When a C atom (in C5H9O2; bonded to 2 O and C) of reacted tBuCOOH (split into C5H9O2 (on Si) and H (on O)) on dehydrated amorphous SiO₂ surface exposing strained silicon atoms and bearing 1.4 free OH groups per square nanometer (coverage = 0.69/nm2) is calculated with r2SCAN ΔSCF on r2SCAN+rVV10 geometries (remark: its lab check passed, but had no case like this; one small patch, and a learned potential made the glass; the surface is metastable, as it has a lower form; other products may be lower; less sure, as electrons probably drifted into a level that the hole pulls down), the core-level C 1s binding energy (from the vacuum level of the adsorbate-free surface, calibrated to one measured line) is 294.75 eV.
When a C atom (in CH3Zn; bonded to 3 H and Zn) of reacted ZnMe2 (split into CH3Zn (on Ru) and CH3 (on Ru)) on bare (0001)-oriented ruthenium surface (coverage = 0.99/nm2) is calculated with RPBE ΔSCF on r2SCAN+rVV10 geometries (remark: its lab check passed, but had no case like this; other products may be lower; a charge-transfer final state, so the main line may lie higher), the core-level C 1s binding energy (from the Fermi level, calibrated to one measured line) is 282.94 eV.
We ran r2SCAN ΔSCF on r2SCAN+rVV10 geometries on a C atom (in C9H24HfN3; bonded to 2 H, N and C; one of 3 alike) of the adsorbed product of the step O-H* + Hf(NEtMe)4 → O-Hf(NEtMe)3* + HNEtMe on hydroxylated monoclinic HfO2(-111), with 2.3 terminal OH and 2.3 bridging OH per nm² (coverage 0.76 per nm²) (remark: its lab check passed, but had no case like this; the product may have lower forms) and found that its core-level C 1s binding energy (from the vacuum level of the adsorbate-free surface, calibrated to one measured line) is 290.36 eV.